Computed values

Compound, Case, Functional, Remark, Result
bare (1̄11) surface of monoclinic HfO₂, "top Hf atom (originally bonded to 6 O) carrying 4 acac (the surface has 4 H on its O atoms), 1.31 nm^2 surface supercell", r2SCAN+rVV10, a state may be metastable; crowded by its periodic images, Bader charge of the Hf atom 2.77 e; total Bader charge of the ligands -2.96 e; outward displacement of the Hf atom 2.04 Å; length of the Hf atom's shortest bond to the surface 1.99 Å; number of the Hf atom's remaining bonds to the surface 2
"Rh_2 supported on Si(100)(2×1)-F, two F per dimer (one on each dimer atom)", "lowest energy found, reactions with the surface allowed", r2SCAN+rVV10, "this method missed its lab check; an atom lies within the surface; it reacts with the surface, and a lower structure may well be missing", binding energy per atom against isolated adatoms (positive if bound) 0.16 eV; energy per atom relative to the bulk metal 0.65 eV; binding energy per atom against free atoms (positive if bound) 5.14 eV
"aqueous conversion of [CaF(OH)(H2O)6] (distorted square antiprismatic, singlet) to [CaF(OH)(H2O)4] (octahedral, singlet)", balanced with H2O(l), ωB97M-V/SMD//B3LYP-D4 with no outer waters, not checked against measurements, standard Gibbs energy change at 25 °C -13.3 kJ/mol
coherently strained Nb on Rh(110), θ = 1 ML, r2SCAN+rVV10, the slab's magnetism may be an artefact, work function 3.92 eV; shortest distance from the first layer to substrate Rh 2.65 Å; Bader charge per atom of the first layer 0.83 e; magnitude of the top layer's Hirshfeld spin moment per atom 0.69 μB; top layer's d-band centre relative to the Fermi level 0.36 eV
bare (110) face of RuAl, "O atom (bonded to H and C, and to Ru of the surface) of intact adsorbed acetic acid, adsorbed at a surface density of 1.00 × 10¹⁴ per cm²", PBEsol ΔSCF on r2SCAN+rVV10 geometries, "its lab check passed, but had no case like this", "core-level O 1s binding energy (from the Fermi level, calibrated to one measured line) 533.26 eV"
"SiOₓ (amorphous, x = 1.5, cell formula Si₄₄O₆₆)", "reaction Si-O + HF → Si-F + H-O of one molecule with one Si-O bond, single 1.65 Å Si-O bond singled out for a low TS, attacked Si center bearing 3 O and 1 Si, outgoing O attached to 2 Si with its other bond 136° from the one that breaks", r2SCAN+rVV10, the glass is a bond-switching model, zero-point correction to the energy of the molecule beside the bond before it reacts (relative to the free gas and the empty glass) 0.07 eV; zero-point correction to the reaction energy (from the free gas and the empty glass) 0.10 eV
amorphous In-Ga-Zn oxide (In:Ga:Zn = 1:3:2), "O atom (bonded to 1 In, 1 Ga and 1 Zn; 1.78 Å from the defect) at interstitial H (charge -1; as a hydroxyl; nearest metals Ga at 2.4 Å, In at 2.7 Å, In at 2.8 Å, Ga at 3.1 Å and Zn at 3.4 Å)", r²SCAN, "such values missed their lab check; a learned potential made the glass; metals trap two of the electrons, and in HSE06 such forms are almost never as stable as charge +1; the sign means little, as η is near 1", quadrupole coupling C_Q of ¹⁷O 3.02 MHz; field-gradient asymmetry η 0.98
Ba-alloyed SrTiO₃ perovskite with 1 Ba on the Sr sublattice per 4 formula units, "(001) film at +1% biaxial strain, space group Pmm2, pseudocubic axes a ≤ b, single domain at 0 K and fixed strain", GGA-PBEsol, "the same calculation in r2SCAN+rVV10 missed its lab check; for one orientation of the dopants; the cell is polar, so this may be a frozen ferroelectric's response; its symmetry isn't settled; omits the quantum motion that keeps real SrTiO3 non-polar", permittivity between fields of ±1 MV/cm (normal to the film) 161; polarization induced by 1 MV/cm (normal to the film) 14.19 μC/cm²; energy density stored at 1 MV/cm (normal to the film) 5.98 J/cm³